First-principles data

- La2GaAlSi4 (lanthanum gallium aluminum silicide) (Amm2): r²SCAN (remark: doubtful) energy of mixing ΔE_mix (reference states: La2GaAl5 and La2GaSi5, both in space group Amm2) -3.353 meV/atom